Simulation summary

Sn₈AuNi (010) surface in C222, No. 21, 11.4 Å film
functional: r2SCAN
remark: doubtful: it includes the strain energy of another functional's geometry
γ_surf: 0.40 J/m²